Calculated properties

A surface Ti atom (bonded to 5 O, and to O of the adsorbate; 1.6 Å below the adsorbate-free surface's top heavy atom; one of 2 alike) beside reacted MeSO3H (split into CH3O3S (on Ti) and H (on O)) on anatase TiO2(001) hydroxylated to 4.7 terminal OH groups/nm² (coverage 0.78 per nm²) was studied in r2SCAN ΔSCF on r2SCAN+rVV10 geometries (remark: its lab check passed, but had no case like this; the real surface's full reconstruction is left out; its calibration, in a metal, may not carry over; other products may be lower; less sure for a transition metal in a compound), where its core-level Ti 2p3/2 binding energy (from the vacuum level of the adsorbate-free surface, calibrated to one measured line) equals 463.59 eV.

Within r2SCAN ΔSCF, a Ti atom (bonded to 1 H at 2.04 Å, 3 N at 2.07 to 2.10 Å and 2 O at 2.16 to 2.38 Å; bonded to the added H; in the electrode's outer plane that the polarization points away from) at H on O's site (1.2 Å outside the electrode's outer plane that the polarization points away from) in a stack of o-Hf0.5Zr0.5O2 layer with TiN(111) contacts on both sides and a surplus of 5.6 O atoms per nm² (remark: atoms' shifts narrowly missed their lab check; one small model of the interface; the oxide has a head-to-head domain wall) is found to have a core-level Ti 2p3/2 binding energy (from the Fermi level, calibrated to one measured line) of 454.71 eV and a core-level Ti 2p binding-energy shift (relative to the mean line inside the electrode without the defect) of -0.45 eV.

A surface Ti atom (bonded to H and 5 N; 0.1 Å above the adsorbate-free surface's top heavy atom; one of 2 alike) beside the adsorbed product of the step H2 → H* + H* (H2 dissociates at a bond to H) on pristine TiN(100) (coverage 0.86 per nm²) was studied in PBEsol ΔSCF on r2SCAN+rVV10 geometries (remark: its lab check passed, but had no case like this; its calibration, in a metal, may not carry over; the product may have lower forms), where its core-level Ti 2p3/2 binding energy (from the Fermi level, calibrated to one measured line) equals 454.87 eV.

Within PBEsol ΔSCF on r2SCAN+rVV10 geometries, a surface Ti atom (bonded to 8 Si, and to Cl and W of the adsorbate; level with the adsorbate-free surface's top heavy atom; one of 2 alike) beside reacted WCl5 (split into Cl4W (on Si and Ti) and Cl (on Ti)) on clean (001) face of TiSi2 in the C54 structure (coverage 0.64 per nm²) (remark: its lab check passed, but had no case like this; the thin slab distorts; the surface is metastable, as it has a lower form; its calibration, in a metal, may not carry over; other products may be lower) is found to have a core-level Ti 2p3/2 binding energy (from the Fermi level, calibrated to one measured line) of 454.00 eV.

Within LAK ΔSCF on r2SCAN geometries, a Ti atom (bonded to 4 N at 1.98 to 2.17 Å and 2 O at 2.15 to 2.22 Å; 3.2 Å from the defect's centre; in the electrode's outer plane) at Al on N's site (2.1 Å into the amorphous Al2O3 from the electrode's outer plane) in a stack of amorphous Al2O3 between TiN(001) electrodes with 5.2 more O per nm² (remark: atoms' shifts narrowly missed their lab check; one small model of the interface; the stack has a lower, rebuilt form; includes a wider rearrangement of the stack; atoms move off their sites) is found to have a core-level Ti 2p3/2 binding energy (from the Fermi level, calibrated to one measured line) of 455.33 eV and a core-level Ti 2p binding-energy shift (relative to the mean line inside the electrode without the defect) of 0.42 eV.

Within PBEsol ΔSCF on r2SCAN geometries, a Ti atom (bonded to 4 N at 1.94 to 2.14 Å and 1 O at 2.23 Å; 2.8 Å from the defect's centre; in the electrode's outer plane) at Al on N's site (2.0 Å into the amorphous SiO2 from the electrode's outer plane) in a stack of TiN(001)/a-SiO2/TiN(001) stack with 1.7 extra O atoms per nm² (remark: atoms' shifts narrowly missed their lab check; one small model of the interface; atoms move off their sites) is found to have a core-level Ti 2p3/2 binding energy (from the Fermi level, calibrated to one measured line) of 455.47 eV, a core-level Ti 2p binding-energy shift (relative to the mean line inside the electrode without the defect) of -0.08 eV, an initial-state part of the Ti 2p shift (relative to the mean line inside the electrode without the defect) of -0.08 eV and a final-state (screening) part of the Ti 2p shift (relative to the mean line inside the electrode without the defect) of 0.00 eV.

A Ti atom (in C6H18N3Ti; bonded to 3 N, and to Ge of the surface) of the adsorbed product of the step Ti(NMe2)4 → Ti(NMe2)3* + NMe2* on bare Ge(100) slab with p(2×2) dimer buckling (coverage 0.78 per nm²) was studied in PBEsol ΔSCF on r2SCAN+rVV10 geometries (remark: its lab check passed, but had no case like this; its calibration, in a metal, may not carry over; the product may have lower forms; less sure, as electrons probably drifted into a level that the hole pulls down; less sure for a transition metal in a compound), where its core-level Ti 2p3/2 binding energy (from the vacuum level of the adsorbate-free surface, calibrated to one measured line) equals 460.14 eV.

Within LAK ΔSCF on r2SCAN geometries, a Ti atom (bonded to 1 H at 1.77 Å and 6 N at 2.11 to 2.17 Å; bonded to the added H; 2.1 Å into the electrode from the electrode's outer plane) at interstitial H (3.2 Å into the electrode from the electrode's outer plane) in a stack of amorphous HfO2 between TiN(001) electrodes (remark: atoms' shifts narrowly missed their lab check; one small model of the interface; the stack has a lower, rebuilt form) is found to have a core-level Ti 2p3/2 binding energy (from the Fermi level, calibrated to one measured line) of 454.87 eV and a core-level Ti 2p binding-energy shift (relative to the mean line inside the electrode without the defect) of -0.18 eV.

Within PBEsol ΔSCF on r2SCAN geometries, an added Ti atom (bonded to 7 O at 1.92 to 2.32 Å; 3.2 Å into the monoclinic HfO2(010) from the electrode's outer plane) at Ti on Hf's site (3.2 Å into the monoclinic HfO2(010) from the electrode's outer plane) in a stack of monoclinic HfO2(010) between Mo(110) electrodes with 5.6 more O per nm² (remark: atoms' shifts narrowly missed their lab check; one small model of the interface; a final state screened by an electron from the metal, up to 1 eV under the poorly screened one; the oxide's binding energies are probably too high) is found to have a core-level Ti 2p3/2 binding energy (from the Fermi level, calibrated to one measured line) of 456.93 eV.

A surface Ti atom (bonded to 2 H and 9 Ti, and to 2 C and Si of the adsorbate; 0.5 Å above the adsorbate-free surface's top heavy atom) beside reacted SiMe3Cl (split into C3H7Si (on Ti), 2 × H (on Ti) and Cl (on Ti)) on pristine Ti(0001) (coverage 0.84 per nm²) was studied in r2SCAN ΔSCF on r2SCAN+rVV10 geometries (remark: its lab check passed, but had no case like this; other products may be lower), where its core-level Ti 2p3/2 binding energy (from the Fermi level, calibrated to one measured line) equals 454.01 eV, its core-level Ti 2p3/2 binding-energy shift (relative to the substrate's own line) equals 0.29 eV, its initial-state part of the Ti 2p3/2 shift (relative to the substrate's own line) equals 0.45 eV and its final-state (screening) part of the Ti 2p3/2 shift (relative to the substrate's own line) equals -0.16 eV.